Calculated properties

Crystal  System  Functional  Remark  E_ZPE [eV]
gaseous NiMe2(tmeda)⁺  doublet, cation of: dimethyl(tetramethylethylenediamine)nickel  ωB97X-D3(BJ)  -  8.241
gaseous Se(tBu)2⁻  doublet, in loosely held pieces, anion of: bis(tert-butyl)selenium  ωB97X-D3(BJ)  the ion is at best metastable  6.520
gaseous NbCl4(OtBu)  name: (tert-butoxo)tetrachloroniobium  ωB97X-D3(BJ)  -  3.596